Simulation summary

Formula & Space group & System & Theory & Remark & Result \\
\hline
gas-phase protolysis Ru(CH2CHCH2)2(cod) + HI → Ru(CH2CHCH2)(cod)I + CH3CHCH2 & - & cod: 1,5-cyclooctadiene & ωB97X-D3(BJ) & - & relative entropy ΔS of the singlet TS in step 1 of 2 at 298 K and 1 bar (separated reactants as zero) -144.9 J/(mol K); zero-point energy contribution to the transition-state enthalpy relative to the separated reactants (singlet pathway, step 1 of 2) 2.8 kJ mol⁻¹ \\
Ga-Zn-O in the amorphous phase (Ga:Zn at. ratio 1:5) & - & nearest metal to an H on metal at an O vacancy holding two H (charge +2) & LAK ΔSCF on r²SCAN geometries & not checked against measurements; a learned potential made the glass; without the cell's charged background, about 0.2 eV higher per unit of positive charge; some sites include a lasting rearrangement of the glass & Ga 2p BE shift vs. the defect-free film's Ga mean (average of 4 Ga sites) 0.30 eV; lowest Ga 2p binding energy shift among 4 Ga sites with respect to the Ga average in the defect-free film 0.14 eV; shift in Ga 2p core-electron binding energy (ΔCEBE) from the Ga average of the film without defects, maximum of 4 gallium sites 0.44 eV \\
(001) SnF$_4$ surface & - & reaction SnBr2* + F* + SiBr4(g) → SnBr3* + SiFBr3(g) at a top Sn atom (originally bonded to 6 F), surface unit cell of 1.65 nm² & rev-vdW-DF2//r²SCAN+rVV10 & not checked against measurements; a state may be metastable & reaction energy for uptake of the ligand -0.42 eV \\
(01-12) InF$_3$ surface & - & ligand transfer F* + SiCl4 → Cl* + SiFCl3, which hands Cl to a top In atom (originally bonded to 6 F; already with 1 Cl in place of as many F), surface unit cell of 1.17 nm² & rev-vdW-DF2//r²SCAN+rVV10 & not checked against measurements; other bonds change too; the product has a lower form & E$_{rxn}$, isolated reactants to isolated products -0.06 eV; desorption energy of the product molecule 0.70 eV \\
a free-standing (-111) film of 6 cation layers cut from monoclinic (P21/c) Hf0.5Zr0.5O2 & - & Hf and Zr in alternate planes, bare, doped with 1 N for O and 1 F for O per 44 Å² cell, dopants in the second cation layer & r²SCAN+rVV10 & not checked against measurements & average change in bond vectors upon doping, cation layer 1 counted from the surface near the dopants 0.13 Å; average change in bond vectors upon doping, cation layer 2 counted from the surface near the dopants 0.13 Å; average change in bond vectors upon doping, cation layer 3 counted from the surface near the dopants 0.03 Å; average change in bond vectors upon doping, cation layer 4 counted from the surface near the dopants 0.01 Å; average change in bond vectors upon doping, cation layer 5 counted from the surface near the dopants 0.00 Å; average change in bond vectors upon doping, cation layer 6 counted from the surface near the dopants 0.00 Å \\
reaction AlH$_3$(N(CH$_3$)$_3$)* → AlH$_3$* + N(CH$_3$)$_3$* on Mo(110) precovered with 8.0 Cl per nm² & - & 1.12 nm² surface supercell & harmonic transition-state theory on optB88-vdW//rev-vdW-DF2 & the same calculation in rev-vdW-DF2 missed its lab check on clean surfaces' barriers; the layer rearranges into a higher form than its reference, and a lower one may exist; it may split as it lands; the barrier may be too high, as the path starts above the reactants' lowest state; only an estimate, as no saddle converged; may be too fast, as any rise to the separated fragments isn't counted & log10 k$_f$(200 °C) in s⁻¹ -8.3; log10 k$_f$(300 °C) in s⁻¹ -4.3; log10 k$_f$(400 °C) in s⁻¹ -1.4 \\
β-Ga2O3 & C2/m & Al on Ga's site next to Mg on Ga's site, charge 0, spin 1/2, on the Ga site with 6 O at a mean 2.00 Å and the Ga site with 6 O at a mean 2.00 Å, about C1 symmetry, nucleus: O with 3 Ga at 1.84 to 1.96 Å, 3.05 Å from the atom with the most spin & HSE & - & ¹⁷O Fermi contact term -3.54 MHz; anisotropic part b of the ¹⁷O hyperfine interaction (A∥ = a$_{iso}$ + 2b) -3.83 MHz; ¹⁷O quadrupolar coupling constant C$_Q$ 4.71 MHz; electric field gradient asymmetry parameter 0.43; spin density integrated over the atom's Voronoi cell 0.020 electrons; net s-electron spin within the atom's projector augmented-wave sphere 0.001 electrons \\
monoclinic HfO2 & P21/c & Mg on Hf's site next to Sn on Hf's site, charge -2, atom: Mg with 7 O at 2.01 to 2.51 Å, part of the defect & HSE06 ΔSCF on r²SCAN geometries & such values missed their lab check, which had only other elements; the frozen core may make Mg's shifts 10 to 20% too large & Mg 2p core-level binding energy shift relative to substitutional Mg on the Hf site in charge state -2 0.02 eV \\
Si(100)-(2×1) with one OH and one H on each dimer, all OH on the same side of the dimer row & - & one impact of a neutral 25 eV Ar atom, incident normal to the surface, aimed at a point 0.1 Å from the highest Si atom, on a line 0.97 Å from H 2.0 Å above the top and 0.73 Å from O 1.5 Å above the top, slab at 0 K, depths below the host's highest atom, with negative values above it & r²SCAN molecular dynamics & one trajectory, not a mean & projectile depth in the 39.3 fs snapshot -1.71 Å; projectile depth in the 53 fs snapshot -1.19 Å; projectile depth in the 128.1 fs snapshot -1.19 Å; projectile depth in the 209.5 fs snapshot -2.23 Å; projectile depth in the 247.2 fs snapshot -2.84 Å; projectile depth in the 313.6 fs snapshot -4.04 Å \\
SiO2 on Si0.5Ge0.5(001) strained to Si & - & Si dangling bond (backed by two Si and one Ge, a model of the Pb1 centre) with added H near the interface, 1.0 Å into the Si0.5Ge0.5 from interface 1 & HSE & one site in one model; a lower structure may be missing; this method missed its lab check & E$_{bind}$ of H (isolated-atom reference, positive = stable against loss of the atom), same charge 0 with and without the atom 3.32 eV; H binding energy E$_b$ (free-atom reference, E$_F$ at the Si$_{0.5}$Ge$_{0.5}$ VBM, positive = bound) 3.32 eV; binding energy with respect to free atomic hydrogen for a mid-gap Fermi level in Si$_{0.5}$Ge$_{0.5}$ (positive means favourable) 3.32 eV; energy gain on capture of a neutral H atom from vacuum (Fermi level at the Si$_{0.5}$Ge$_{0.5}$ conduction-band minimum, positive if exothermic) 3.09 eV \\
diamond (carbon) & - & interstitial vanadium, in the lowest-energy configuration along its migration path & r²SCAN & this method missed its lab check & relaxation volume (charge state +1, electron reservoir at the VBM) 18.6 Å³; charge-state +1 relaxation volume, Fermi level pinned to the conduction band edge 19.4 Å³ \\
GaN(0001) surface with hydrogen adatoms & - & neutral Sn atom on Ga's site, θ(H) = 3/4, in-plane cell area 1.05 nm² & r²SCAN+rVV10 & this method missed its lab check; the polar slab has an unscreened field; the reference has a trapped carrier, so it depends on that one's depth & segregation energy from the fifth atomic layer to a covered top-layer site (negative if favourable) -1.14 eV; surface segregation energy from the fifth atomic layer to a threefold site (negative if favourable) -1.73 eV; relative energy of the impurity in the third vs. the fifth atomic layer (negative if the third is more stable) -0.43 eV \\